Ga3As2P in I-4m2, (100) surface, 8.0 Å film by DFT-LDA (remark: doubtful: it includes the strain energy of another functional's geometry) => surface energy 0.85 J/m2